First-principles data

crystal  space group  method  E_form [eV/atom]
MnRh5Zn6 intermetallic  No. 71  DFT (r2SCAN)  -0.45
InAsO3  No. 160  HSE06+D3  -1.40